{"compound": "LaPdSiN", "space_group": "P4/nmm", "method": "HISS", "density of states within about 0.2 eV of the Fermi level [states/eV per atom]": 0.286}
{"compound": "Ca2HfZrSbP3", "space_group": "Pm", "system": "at 4 GPa", "method": "LDA", "density of states within about 0.2 eV of the Fermi level [states/eV per atom]": 0.194}
{"compound": "Cu6AuAl", "space_group": "P-6m2", "method": "HSE06", "remark": "doubtful", "density of states within about 0.2 eV of the Fermi level [states/eV per atom]": 0.170}
{"compound": "In5Al", "space_group": "C2/m", "method": "BEEF-vdW", "density of states within about 0.2 eV of the Fermi level [states/eV per atom]": 0.420}
{"compound": "HfNbIn", "space_group": "I4mm", "method": "r2SCAN+SOC", "density of states within about 0.2 eV of the Fermi level [states/eV per atom]": 1.005, "mean Fermi velocity [10⁵ m/s]": 2.411}
{"compound": "SrBaAgBi", "space_group": "F-43m", "system": "keeping the SrCaAgBi lattice", "method": "PBEsol", "remark": "doubtful", "density of states within about 0.2 eV of the Fermi level [states/eV per atom]": 0.078}
{"compound": "YZrNb2Ge2", "space_group": "P4mm", "method": "BEEF-vdW", "density of states within about 0.2 eV of the Fermi level [states/eV per atom]": 0.749}
{"compound": "InGa2N2As", "space_group": "P3m1", "method": "HISS", "density of states within about 0.2 eV of the Fermi level [states/eV per atom]": 0.052}
{"compound": "Mo2Cu", "space_group": "I4/mmm", "system": "keeping the Mo2Al lattice", "method": "WC", "density of states within about 0.2 eV of the Fermi level [states/eV per atom]": 1.046, "mean Fermi velocity [10⁵ m/s]": 3.028}
{"compound": "Ti4Zn", "space_group": "I4/mmm", "system": "+1.2% equibiaxial strain in (100)", "method": "r2SCAN", "density of states within about 0.2 eV of the Fermi level [states/eV per atom]": 1.188, "energy relative to the unstrained cell [meV/atom]": 2.907, "mean in-plane stress, positive in tension [GPa]": 2.459}
{"compound": "CaCuAs", "space_group": "P6_3/mmc", "method": "MS0", "density of states within about 0.2 eV of the Fermi level [states/eV per atom]": 0.116}
{"compound": "hafnium diantimonide", "space_group": "P4/nmm", "method": "PBEsol", "density of states within about 0.2 eV of the Fermi level [states/eV per atom]": 0.378, "Drude plasma energy (mean over directions) [eV]": 4.330, "Drude plasma energy (in the basal plane) [eV]": 5.019, "Drude plasma energy (along c) [eV]": 2.423, "resistivity times mean free path, ρλ (mean over directions) [10⁻¹⁶ Ω m²]": 17.87, "resistivity times mean free path, ρλ (in the basal plane) [10⁻¹⁶ Ω m²]": 13.71}